## clean W(110), tetrakis(dimethylamido)hafnium adsorbed on a full inhibitor layer of butanoic acid (bound by nPrCOOH → C4H7O* + O* + ½ H2; 4.0 per nm²), 1.48 nm² surface unit cell, gas-phase pressure of 10 Pa
transition-state theory on optB88-vdW//r2SCAN+rVV10 results
remark: not checked against measurements; with estimated vibrations
base-10 logarithm of the equilibrium fractional coverage of the intact adsorbate at 250 °C, without reactions: -4.6

## a-SiO2 (4.1 OH/nm²), bis(ethylcyclopentadienyl)ruthenium adsorbed on a full inhibitor layer of bis(dimethylamino)dimethylsilane (bound by SiMe2(NMe2)2 + H* → SiC4H12N* + C2H7N; 2.1 per nm²), 1.45 nm² surface unit cell, gas-phase pressure of 10 Pa
transition-state theory on optB88-vdW//r2SCAN+rVV10 results
remark: not checked against measurements; one patch of a glass that a learned potential made; the slab has a lower form; with estimated vibrations
base-10 logarithm of the equilibrium fractional coverage of the intact adsorbate at 250 °C, without reactions: -4.6

## a-Si3N4 slab terminated by NH2 (4.3 nm⁻²) and NH (4.3 nm⁻²), MoCl5 adsorbed on a full inhibitor layer of trichloro(propyl)silane (bound by Si(nPr)Cl3 + H* → SiC3H7Cl2* + HCl; 2.6 per nm²), 1.16 nm² surface unit cell, gas-phase pressure of 10 Pa
transition-state theory on HSE06-D3(BJ)//r2SCAN+rVV10 results
remark: not checked against measurements; its electronic state is in doubt; one patch of a glass that a learned potential made; the slab has a lower form; with estimated vibrations
base-10 logarithm of the equilibrium fractional coverage of the intact adsorbate at 400 °C, without reactions: -8.2

## clean Ru(0001), triisobutylaluminium adsorbed, 1.57 nm² surface unit cell, gas-phase pressure of 10 Pa
transition-state theory on rev-vdW-DF2//r2SCAN+rVV10 results
remark: this method missed its lab check on desorption
base-10 logarithm of the equilibrium fractional coverage of the intact adsorbate at 250 °C, without reactions: 0.0

## clean TiN(100), MoCl5 adsorbed on a full inhibitor layer of ethanol (bound by EtOH → C2H5O* + ½ H2; 6.7 per nm²), less one molecule per cell,, 1.78 nm² surface unit cell, gas-phase pressure of 10 Pa
transition-state theory on rev-vdW-DF2//r2SCAN+rVV10 results
remark: not checked against measurements; with estimated vibrations
base-10 logarithm of the equilibrium fractional coverage of the intact adsorbate at 400 °C, without reactions: -0.8